Within harmonic transition-state theory on RPBE//rev-vdW-DF2, the reaction Ni(Me-amd)2* → Ni(Me-amd)* + Me-amd* on Al-terminated NiAl(100) (Me-amd: N,N'-dimethylacetamidinate) is found to have a log10 k_f(200 °C) in s⁻¹ of 9.7, a log10 k_f(300 °C) in s⁻¹ of 10.2, a log10 k_f(400 °C) in s⁻¹ of 10.5, a common logarithm of the rate constant of the back reaction in s⁻¹ per site, at 300 °C and unit coverages of 1.9 and a reactive sticking coefficient at 300 °C (log10) of 0.0.

Within harmonic transition-state theory on optB88-vdW//rev-vdW-DF2, the elementary step Si3H8* → SiH3SiH2* + SiH3* on the Si-terminated tetragonal WSi2(112) slab bearing 4.8 CH3 species per nm² (1.24 nm² cell) (remark: the same calculation in rev-vdW-DF2 missed its lab check on clean surfaces' barriers; the barrier may be too high, as the path starts above the reactants' lowest state; the layer rearranges into a higher form than its reference, and a lower one may exist; DFT didn't follow the whole path) is found to have a log10 k_f(200 °C) in s⁻¹ of -6.7, a log10 k_f(300 °C) in s⁻¹ of -3.5, a log10 k_f(400 °C) in s⁻¹ of -1.2 and a decadic logarithm of the reactive sticking coefficient at 300 °C in the absence of blocking by the layer of -16.3.

*Ir(CH2CHCH2)3 → *Ir(CH2CHCH2)2(CH2CHCH) + *H on Ir(211) predosed with hydrogen to 5.5 atoms nm⁻² (1.82 nm² cell) was studied in harmonic transition-state theory on optB88-vdW//rev-vdW-DF2 (remark: the same calculation in rev-vdW-DF2 missed its lab check on clean surfaces' barriers; the barrier may be too high, as the path starts above the reactants' lowest state; may be too fast, as any rise to the separated fragments isn't counted), where its log10 k_f(200 °C) in s⁻¹ equals 7.7, its log10 k_f(300 °C) in s⁻¹ equals 8.7 and its log10 k_f(400 °C) in s⁻¹ equals 9.4.

Within harmonic transition-state theory on optB88-vdW//rev-vdW-DF2, the dissociation of adsorbed CH3CH2OH into CH3CHOH* and H* on Ru(0001) bearing 2.9 trimethylenemethane per nm² (1.02 nm² cell, tmm: trimethylenemethane) (remark: the same calculation in rev-vdW-DF2 missed its lab check on clean surfaces' barriers) is found to have a log10 k_f(200 °C) in s⁻¹ of -4.3, a log10 k_f(300 °C) in s⁻¹ of -1.7, a log10 k_f(400 °C) in s⁻¹ of 0.2, a common logarithm of the rate constant of the back reaction in s⁻¹ per site, at 300 °C and unit coverages of 5.7 and a decadic logarithm of the reactive sticking coefficient at 300 °C in the absence of blocking by the layer of -13.8.

Within harmonic transition-state theory on r2SCAN+rVV10//rev-vdW-DF2, Al(CH3CH(CH2)CH3)Cl2* -> AlCl2* + CH3CH(CH2)CH3* on D023-ZrAl3(110), Al terminated (remark: the same calculation in rev-vdW-DF2 missed its lab check on barriers) is found to have a log10 k_f(200 °C) in s⁻¹ of 8.1, a log10 k_f(300 °C) in s⁻¹ of 8.8, a log10 k_f(400 °C) in s⁻¹ of 9.4, a common logarithm of the rate constant of the back reaction in s⁻¹ per site, at 300 °C and unit coverages of 11.1 and a reactive sticking coefficient at 300 °C (log10) of 0.0.

the reaction Pt(CH3)3(Cp)* + H* → Pt(CH3)3* + CpH* on Si-terminated PtSi(011) (axes b < a < c) precovered with 2.5 H per nm² (1.58 nm² cell) was studied in harmonic transition-state theory on optB88-vdW//rev-vdW-DF2 (remark: the same calculation in rev-vdW-DF2 missed its lab check on clean surfaces' barriers; the path may rise further; only an estimate, as no saddle converged; may be too fast, as any rise to the separated fragments isn't counted), where its log10 of the site-normalized forward rate constant in s⁻¹ at unit coverages, 200 °C equals -0.7, its log10 of the site-normalized forward rate constant in s⁻¹ at unit coverages, 300 °C equals 1.5 and its log10 of the site-normalized forward rate constant in s⁻¹ at unit coverages, 400 °C equals 3.1.

the reaction Ti(CH3)Cp2* → TiCp2* + CH3* on Si/Ti-terminated Ti5Si3(0001) was studied in harmonic transition-state theory on r2SCAN+rVV10//rev-vdW-DF2 (remark: the same calculation in rev-vdW-DF2 missed its lab check on barriers; run without spin, with rev-vdW-DF2's change with spin added; the program warned about an electronic state; an adsorbate's ring lies on the surface, and has nearly left its metal), where its log10 k_f(200 °C) in s⁻¹ equals 6.0, its log10 k_f(300 °C) in s⁻¹ equals 7.3 and its log10 k_f(400 °C) in s⁻¹ equals 8.2.

Within harmonic transition-state theory on RPBE//rev-vdW-DF2, the reaction Rh(hfac)(CO)2* → Rh(CO)2* + hfac* on Rh(111) precovered with 5.7 NH per nm² (1.57 nm² cell, hfac: hexafluoroacetylacetonate) (remark: the barrier may be too high, as the path starts above the reactants' lowest state; may be too fast, as any rise to the separated fragments isn't counted) is found to have a log10 k_f(200 °C) in s⁻¹ of -17.9, a log10 k_f(300 °C) in s⁻¹ of -12.4, a log10 k_f(400 °C) in s⁻¹ of -8.5 and a decadic logarithm of the reactive sticking coefficient at 300 °C in the absence of blocking by the layer of -27.7.

Within harmonic transition-state theory on RPBE//rev-vdW-DF2, the reaction Al(N(CH3)2)2* → Al(N(CH3)2)* + N(CH3)2* on Al-terminated θ-CuAl2(001) precovered with 13.7 O per nm² (1.46 nm² cell) (remark: the surface itself rearranges; the layer rearranges into a lower form than its reference; the layer has a lower arrangement that the search missed; the saddle has no imaginary mode on a rigid slab; counts from the reactant's rearranged layer; may include a further rebuilding of the surface) is found to have a log10 k_f(200 °C) in s⁻¹ of 12.1, a log10 k_f(300 °C) in s⁻¹ of 12.3 and a log10 k_f(400 °C) in s⁻¹ of 12.4.

Within harmonic transition-state theory on r2SCAN+rVV10//rev-vdW-DF2, the reaction Ru(dmbd)(CO)3* → Ru(dmbd)(CO)2* + CO* on Al-terminated RuAl(100) precovered with 16.1 H per nm² (1.61 nm² cell, dmbd: 2,3-dimethylbutadiene) (remark: the same calculation in rev-vdW-DF2 missed its lab check on clean surfaces' barriers; the barrier may be too high, as the path starts above the reactants' lowest state; the saddle has no imaginary mode on a rigid slab; may be too fast, as any rise to the separated fragments isn't counted) is found to have a log10 k_f(200 °C) in s⁻¹ of 2.9, a log10 k_f(300 °C) in s⁻¹ of 4.6, a log10 k_f(400 °C) in s⁻¹ of 5.8 and a decadic logarithm of the reactive sticking coefficient at 300 °C in the absence of blocking by the layer of 0.0.

Within harmonic transition-state theory on RPBE//rev-vdW-DF2, the reaction SiClCH3* → CH3* + SiCl* on Co/Si-terminated CoSi2(110) is found to have a log10 k_f(200 °C) in s⁻¹ of 2.3, a log10 k_f(300 °C) in s⁻¹ of 4.0, a log10 k_f(400 °C) in s⁻¹ of 5.2 and a common logarithm of the rate constant of the back reaction in s⁻¹ per site, at 300 °C and unit coverages of 2.3.

the elementary step MoCl4(ads) + H(ads) → MoCl3(ads) + HCl(ads) on tetragonal MoSi2(112) (Si termination) precovered with 7.3 H nm⁻² (1.24 nm² cell) was studied in harmonic transition-state theory on rev-vdW-DF2 (remark: this method missed its lab check on clean surfaces' barriers; the barrier may be too high, as the path starts above the reactants' lowest state; the surface itself rearranges; the layer rearranges into a higher form than its reference, and a lower one may exist; the barrier may be too low, as DFT didn't follow the whole path; only an estimate, as no saddle converged; may be too fast, as any rise to the separated fragments isn't counted), where its log10 of the site-normalized forward rate constant in s⁻¹ at unit coverages, 200 °C equals -2.0, its log10 of the site-normalized forward rate constant in s⁻¹ at unit coverages, 300 °C equals 0.8 and its log10 of the site-normalized forward rate constant in s⁻¹ at unit coverages, 400 °C equals 2.7.